Simulation summary

| Crystal | Symmetry | Case | Functional | Remark | Result |
|---|---|---|---|---|---|
| Fr2CrSe2 | Ibam | - | HSE | - | largest spin moment on one atom 3.575 μB |
| MnAsSe | - | (001) thin film, roughly 8 angstroms thick, using the ordered phase's crystallographic axes | HSE | - | theoretical band gap 0.00 eV |
| HfTa5W6(001) surface | No. 71 | 13.7 Å thick | r²SCAN | - | density of states within about 0.2 eV of the Fermi level 0.918 states/eV per atom |
| Heusler ScNi2Al | - | - | GGA-PBEsol | - | density of states within about 0.2 eV of the Fermi level 0.575 states/eV per atom; mean Fermi velocity 4.953 10⁵ m/s |
| CaNi4Si2(101) surface | No. 140 | 12.7 Å thick | PET-OMat-S (machine-learned potential) | - | surface energy 1.51 J/m2 |
| ordered In0.75Al0.25As0.75Sb0.25 | No. 25 | - | HSE | - | theoretical widest gap near the Fermi level 0.694 eV; theoretical gap between filled and empty levels 0.694 eV |
| ZrPtS2Se2 | No. 164 | Bi_Se, 1 in every 8 substituted | r2SCAN+D3(BJ) | - | substitution energy 1.10 eV |
| Ta4CoAl | No. 124 | V_Ta (q = 0), simulation box of 24 atoms | optPBE-vdW | - | density of states within about 0.4 eV of the Fermi level 0.904 states/eV per atom |
| PdNiGe | No. 129 | In_Ni, 1 in every 8 substituted | PET-OMat-S (machine-learned potential) | - | substitution energy 2.43 eV |
| BaSrFe4Se8 | P4/m | - | SevenNet-0 (machine-learned potential) | not the ground state; doubtful: the cell and its end members may not have kept one structure | energy of mixing from BaFe2Se4 and SrFe2Se4 in the I4/m structure -0.807 meV/atom |
| NbRh2Zn | No. 139 | - | GGA-PBEsol | - | theoretical band gap 0.00 eV |
| CdSb2 | No. 98 | Sb_Cd (q = 0), simulation box of 24 atoms | DFT-LDA | - | theoretical gap between filled and empty levels 0.000 eV |
| AgInSnTe4 | No. 82 | Cl_Te, 1 in every 20 substituted | r²SCAN | doubtful: a missing or small moment may come from starting with too little spin, or none | theoretical widest gap near the Fermi level 0.645 eV; theoretical gap between filled and empty levels 0.000 eV |
| PoSe3 | No. 229 | - | r²SCAN | - | formation energy 0.18 eV/atom |
| CaNiGe | P4/nmm | (100) surface, 8.3 Å film | DFT-LDA | - | density of states within about 0.2 eV of the Fermi level 0.706 states/eV per atom |
| La4Zn2In | R-3m | - | SevenNet-0 (machine-learned potential) | - | shear modulus (Hill average) 9.09 GPa; Young's modulus (Hill average) 25.09 GPa; elastic constant C11 49.60 GPa; elastic constant C12 33.45 GPa; elastic constant C13 24.43 GPa; elastic constant C33 48.89 GPa |
| HfSnO4 | No. 141 | - | rSCAN | - | electron effective mass 0.39 m_e |
| ordered Sc2SiTe0.25Se0.75 | No. 166 | - | PET-OMat-S (machine-learned potential) | - | volume 21.3 Å³/atom |
| Nb5W4Al(101) surface | No. 123 | 6.4 Å thick | HSE | - | density of states within about 0.2 eV of the Fermi level 0.678 states/eV per atom |
| Y2Zn3Ge | No. 69 | V_Y (q = 0) (next to 4 Ge and 8 Zn), 36-atom cell, μi = μi(pure element) | optPBE-vdW | doubtful: it includes the strain energy of another functional's geometry | formation energy 2.84 eV |
| CaZnSbH | No. 160 | - | r²SCAN | - | lattice constant a 4.325 Å; lattice constant c 15.79 Å |
| AlB2-type TiB2 | - | Pb_Ti, 12.5% Pb-doped | HSE | - | density of states within about 0.4 eV of the Fermi level 0.164 states/eV per atom |
| WCr(001) surface | No. 129 | 6.0 Å thick | GGA-PBEsol | - | density of states within about 0.2 eV of the Fermi level 1.321 states/eV per atom |
| Rh3Ni2CuAl6(001) surface | No. 12 | 6.2 Å thick | r²SCAN | - | mean distance to the nearest neighbour 2.499 Å; distance between the film's outermost nuclei 4.411 Å; shortest distance between two atoms 2.440 Å |
| MgCoSn | P4/nmm | - | GGA-PBEsol | - | elastic constant C13 60.08 GPa; elastic constant C33 138.6 GPa; elastic constant C44 8.95 GPa; largest spin moment on one atom 0.143 μB; Poisson's ratio (Hill average) 0.356 |
| Zr3Pt2PdZn3 | P-62m | (10-10) surface, 6.2 Å film | r2SCAN+SOC | - | density of states within about 0.2 eV of the Fermi level 0.791 states/eV per atom |
| Ta3ReS6Se2 | No. 8 | P_Se, 1 in every 4 substituted | r2SCAN+D3(BJ) | - | lattice constant a 6.579 Å; lattice constant b 24.71 Å; lattice constant c 3.290 Å; mean distance from the doped site to its 3 nearest neighbours 2.435 Å; change in volume per atom -1.302 % |
| CoC4N2H8O4 | No. 12 | - | SOGGA | - | theoretical band gap 0.20 eV |
| MoP2 | No. 36 | Lu_Mo, 1 in every 12 substituted | r2SCAN+SOC | - | density of states within about 0.4 eV of the Fermi level 0.230 states/eV per atom |
| Zr5Ni2 | C2/c | - | GGA-PBEsol | - | elastic Debye temperature 237.5 K |
| CoZnSb | No. 216 | Sb_i (q = 0), simulation box of 24 atoms | GGA-PBEsol | - | density of states within about 0.4 eV of the Fermi level 0.589 states/eV per atom |
| Sr2PdNiAs4 | No. 6 | Ag_Pd, 1 in every 4 substituted | r²SCAN | doubtful: it includes the strain energy of another functional's geometry | substitution energy 1.23 eV |